Calculated properties

Q: What does r2SCAN+rVV10 shifted to the HSE06 gap give for SrYAgCl6 (space group P-31c)?
A: The refractive index extrapolated to infinite wavelength is 1.74, the clamped-ion dielectric permittivity ε(∞) is 3.03, the optical constant n at 589 nm is 1.77, the long-wavelength Δn is 0.013, the birefringence Δn at 589 nm is 0.014 and the νd is 41.

Q: What does r2SCAN give for SrCa3Rh (space group No. 6)?
A: The C46 is -2.4 GPa.